DFT results

amorphous InGaZnO4 of low density (5.53 g/cm³), O atom (neighbours Zn at 1.88 Å (which has 3 O), Ga at 1.89 Å (4 O), Zn at 2.07 Å (4 O), Zn at 2.09 Å (4 O); 2.21 Å from the defect) at an O vacancy (charge +2; the missing O was bonded to 2 Ga and 3 Zn; nearest metals Zn at 2.1 Å, Ga at 2.2 Å, Zn at 2.4 Å, Zn at 2.4 Å and Ga at 2.8 Å) by HSE06 ΔSCF on r²SCAN geometries (remark: not checked against measurements; a learned potential made the glass; includes a lasting rearrangement of the glass; without the cell's charged background, about 0.2 eV higher per unit of positive charge) => core-level O 1s binding-energy shift (relative to its element's mean in the defect-free film) 1.11 eV
amorphous SiO2 with 4.1 OH per nm², O atom (in ClH2OSi; bonded to H and Si; donating an H bond to O) of the adsorbed product of the step O-SiHCl2* + H2O → O-SiHCl(OH)* + HCl (earlier: SiHCl3 binds at O-H and loses Cl as HCl), coverage 0.69 per nm² by r²SCAN ΔSCF on r²SCAN+rVV10 geometries (remark: not checked against measurements; one small patch, and a learned potential made the glass; the surface is metastable, as it has a lower form; the product may have lower forms) => core-level O 1s binding-energy shift (relative to O bonded to 2 H in gaseous H2O) -1.64 eV, initial-state part of the O 1s shift (relative to O bonded to 2 H in gaseous H2O) 0.47 eV, final-state (screening) part of the O 1s shift (relative to O bonded to 2 H in gaseous H2O) -2.11 eV
fluorinated (-111) face of monoclinic-phase HfO₂ carrying 18.3 fluorine atoms per square nanometer, O atom (bonded to C, and to Hf of the surface) of intact adsorbed Mo(CO)6, coverage 0.76 per nm² by r²SCAN ΔSCF on r²SCAN+rVV10 geometries (remark: not checked against measurements; the surface is metastable, as it has a lower form; a bond of the surface opens) => core-level O 1s binding-energy shift (relative to O bonded to C in gaseous hexacarbonylmolybdenum) -0.04 eV, initial-state part of the O 1s shift (relative to O bonded to C in gaseous hexacarbonylmolybdenum) 1.05 eV, final-state (screening) part of the O 1s shift (relative to O bonded to C in gaseous hexacarbonylmolybdenum) -1.09 eV
a-Al₂O₃/a-SiO₂ stack, O atom (bonded to 3 Al at 1.75 to 1.88 Å; 4.2 Å from the defect's centre; 5.3 Å into the amorphous Al2O3 from the interface) at interstitial H (charge +1; 5.1 Å into the amorphous Al2O3 from the interface) in a stack by PBEsol ΔSCF on HSE06 geometries (remark: atoms' shifts narrowly missed their lab check; one small model of the interface; includes a wider rearrangement of the stack) => core-level O 1s binding-energy shift (relative to the same atom without the defect) 0.38 eV, initial-state part of the O 1s shift (relative to the same atom without the defect) 0.36 eV, final-state (screening) part of the O 1s shift (relative to the same atom without the defect) 0.02 eV